We ran LDA on NiAl2O4 in Fd-3m and found that its electronic DOS in a window of about ±0.4 eV centered on the Fermi energy is 0.451 states/eV per atom, its spin polarization ratio near the Fermi energy is -99.64 % and its highest spin magnetic moment among all atomic sites is 1.583 μ_B.

We ran MS0 on PdNiCuIn2 in P3m1 and found that its electronic DOS in a window of about ±0.4 eV centered on the Fermi energy is 0.481 states/eV per atom.

We ran r2SCAN on NbRu2Li in Fm-3m and found that its electronic DOS in a window of about ±0.4 eV centered on the Fermi energy is 0.740 states/eV per atom.

We ran HSEsol on SrCa8Pd6 in R-3, No. 148 and found that its electronic DOS in a window of about ±0.4 eV centered on the Fermi energy is 0.383 states/eV per atom.

When Tl_{In} in SrPt4In in F-43m, No. 216 (1/4 substitution) is calculated with r2SCAN, the electronic DOS in a window of about ±0.4 eV centered on the Fermi energy is 0.365 states/eV per atom.

When a neutral Fe-on-Co antisite in FeCoGa in I4mm (27-atom cell) is calculated with HSE06, the electronic DOS in a window of about ±0.4 eV centered on the Fermi energy is 0.325 states/eV per atom, the spin polarization ratio near the Fermi energy is -43.45 %, the M_tot per cell is 41.99 μ_B and the highest spin magnetic moment among all atomic sites is 3.070 μ_B.

When a neutral Al vacancy in HfTaAl4 in F-43m (24-atom cell) is calculated with HSE06, the electronic DOS in a window of about ±0.4 eV centered on the Fermi energy is 0.229 states/eV per atom.

When Sn_{As} (8-fold site) in YbCuAs2 in P4/nmm, No. 129 (1/16 substitution) is calculated with r2SCAN (remark: doubtful), the electronic DOS in a window of about ±0.4 eV centered on the Fermi energy is 2.203 states/eV per atom.